r2SCAN+U predicts that CuHg2NiF8 (P-1) has a volume of 13.1 Å³/atom.
r2SCAN meta-GGA gives Zn4B6O12S (I-43m, cubic) an electron density of states mass of 0.51 m_e, an effective density of conduction states at 300 K of 9.1e+18 per cm³, a distance to the next conduction band of 1.95 eV, a hole mass of 5.9 m_e, a hole density of states mass of 19 m_e and an effective density of valence states at 300 K of 2.1e+21 per cm³.
r2SCAN meta-GGA predicts that KPrPdO3 (C2/m) has an electron mass (along b) of 0.18 m_e, an electron mass (at 3° from a) of 8.4 m_e and an electron mass (at 3° from the normal to the ab plane) of 38 m_e.
r2SCAN meta-GGA predicts that Zr3PSe3 (P21/m) has a states at the Fermi level per eV per atom of its element (Zr 4d) of 0.66, a states at the Fermi level per eV per atom of its element (P 3p) of 0.061 and a states at the Fermi level per eV per atom of its element (Se 4p) of 0.11.
r2SCAN meta-GGA predicts that PtAuZn6 (C2/m) has a mean Bader basin volume (Pt) of 20.5 Å³, a mean Bader basin volume (Au) of 20.1 Å³ and a mean Bader basin volume (Zn) of 12.9 Å³.
r2SCAN meta-GGA predicts that NdIr2Si2 (I4/mmm) has a bulk modulus of 171 GPa.
r2SCAN meta-GGA predicts that lithium protactinium uranium nitride (Li2PaUN4) (I-4m2, tetragonal) has a nearest neighbours (Li–N) of 2.24 Å, a nearest neighbours (U–N) of 2.24 Å and a nearest neighbours (Pa–N) of 2.26 Å.
r2SCAN meta-GGA predicts that cesium rubidium zinc fluoride (Cs3RbZn2F9) (P-3m1, trigonal) has a resistivity times mean free path along worst axis of 139 ×10⁻¹⁶ Ω m² and a spin polarisation of current of -100 %.
r2SCAN+rVV10 gives potassium lanthanum plutonium selenide (K2LaPuSe4) (P2/m, monoclinic) an energy above hull of 2 meV/atom, a cohesive energy of 4.54 eV/atom, a density of 5.21 g/cm³ and a formation energy with spin-orbit coupling of -1.953 eV/atom.
r2SCAN meta-GGA predicts that Na3Tl5 (I4/mmm) has a width of hyperbolic range of 0.00 eV and a mean interband ε2 from 800 to 2500 nm of 41.
r2SCAN meta-GGA gives intermetallic CuAu5 (Cmmm, orthorhombic) a mean interband ε2 from 800 to 2500 nm of 11.
r2SCAN+rVV10 gives RbNp2SbS8 (Cm) a band centre from the valence band top (filled shells, Sb 5s) of -8.59 eV, an electrons per atom (filled shells, Sb 5p) of 2.4, an electrons per atom (filled shells, S 3p) of 4.4 and a band centre from the valence band top (filled shells, S 3p) of -3.04 eV.